Computed values

Formula  Space group  Case  Method  Remark  Result
ion-pair process e⁻ + Co(CF3)(CO)3 → [Co(CF3)(CO)2]⁻ + [CO]⁺ + e⁻ (gas phase)  -  -  ωB97M-V//ωB97X-D3(BJ)  not checked against measurements; the double hybrid and the other functionals disagree; a ground state's spin is unsure  thermochemical threshold Eth(0 K) 13.23 eV
BN  F-43m  Si on B's site next to a vacancy of B, charge 0, spin 1, about Cs symmetry, nucleus: B with 4 N at 1.50 to 1.58 Å, 3.09 Å from the atom with the most spin, mean of 2 alike  HSE06  -  CQ(¹¹B) -0.58 MHz; η_EFG 0.32; Voronoi spin population of the atom -0.007 electrons; PAW-sphere s spin population of the atom -0.003 electrons; l = 1 component of the spin population in the atom's PAW sphere -0.011 electrons
clean m-ZrO2(-111)  -  Se atom (in HSe; bonded to H, and to 2 Zr of the surface) of reacted H2Se (split into HSe (on Zr) and H (on O)), coverage 0.75 per nm²  HSE06 ΔSCF on r2SCAN+rVV10 geometries  its lab check passed, but had no case like this; its calibration, in a metal, may not carry over; other products may be lower  binding energy Eb of the selenium 3d5/2 level with respect to the vacuum level of the surface without adsorbates (calibrated to one measured line) 59.30 eV
2H-MoSe2 (P63/mmc) with Sn on 4.17% of the Mo sites (6.7×10²⁰ cm⁻³)  -  bulk layered crystal, periodic array of neutral dopants, at the undoped r2SCAN+rVV10 lattice  r2SCAN+rVV10  not checked against measurements  mean stress-free linear lattice strain 0.396 %; Δc/c upon cell relaxation -0.304 %; in-plane lattice strain (⊥ c) on relaxing the cell 0.746 %; relative change in lattice parameter per unit dopant concentration 5.89 Å³; calculated lattice-strain component of ΔEg upon doping -0.028 eV